hybrid DFT (HSE06) predicts that Ti3NbIr4Co4 [Imm2] has a D(E) averaged from about 0.4 eV below to about 0.4 eV above E_F of 0.417 states/eV per atom.

HSEsol predicts that In_Mg in SrMg2Rh [Cmcm] (1-in-16 replacement) has a D(E) averaged from about 0.4 eV below to about 0.4 eV above E_F of 0.420 states/eV per atom.